Computed values

Sc2HfO5 in C2/c, temperature: 300 by r²SCAN -> lattice thermal conductivity along c at 300 K by the Boltzmann equation in r2SCAN 9.52 W/(m K)
cubic K₂TaAsO₆ in Fm-3m, No. 225 by r²SCAN -> formation energy -2.17 eV per atom